First-principles data

formula & system & functional & remark & ¹⁷O QCC (C_Q) [MHz] \\
\hline
amorphous In-Zn oxide (In:Zn = 1:1) & O atom (bonded to 3 In and 1 Zn at 1.95 to 2.53 Å), defect-free, quenched sample 7 & LAK on r²SCAN geometries & such values missed their lab check; a learned potential made the glass & -2.04 \\